Simulation summary

When the H-N interstitial pair in Nb (niobium) (Im-3m) (supercell of 108 sites, pair distance 4.08 Å, 1 shared host neighbour, H with 4 and N with 6 neighbouring Nb) is calculated with PBEsol on rescaled r²SCAN geometries (remark: not checked against measurements; the interaction reaches far, so further shells and periodic images may matter), the binding energy Eb (positive values indicate an attractive interaction) is 0.083 eV.
When the reaction HF(g) → HF(surface, split or whole) on originally bare (1-102) face of alpha-Al₂O₃ after uptake of 8.2 HF molecules per square nanometer (1.22 nm² supercell) is calculated with rev-vdW-DF2//r²SCAN+rVV10 (remark: not checked against measurements), the cumulative average reaction energy up to this coverage, starting from zero is -2.01 eV and the mean energy of reaction for raising the coverage from 6.6 per nm² to this value is -1.93 eV.
We ran r²SCAN on r²SCAN+rVV10 geometries on an O atom (bonded to 3 Ga of the surface) of reacted N2O (split into N2 (with no bond to the surface) and O (on Ga)) on bare GaAs(110) (coverage 0.74 per nm²) (remark: other products may be lower) and found that its ground-state q_Bader(O) is -1.26 e, its Bader charge on core-ionised O, counting the hole's positive charge is -0.81 e and its Bader electrons gained by the adsorbate upon core-hole creation (overestimates the charge transfer) is 0.55.
We ran r²SCAN on HSE06 geometries on an Ag–N defect pair (Ag_{Zn}–N_{O}) in ZnO (zinc oxide) (charge +3, spin 1/2, about Cs symmetry, nucleus: Zn with 3 O at 1.89 to 1.93 Å, 2.82 Å from the atom with the most spin, mean of 2 alike) (remark: the isotropic part lacks core polarization) and found that its ⁶⁷Zn Fermi contact parameter a is 4.63 MHz and its Zn-67 anisotropic HFCC A_dip (A∥ = A_iso + 2A_dip) is 1.15 MHz.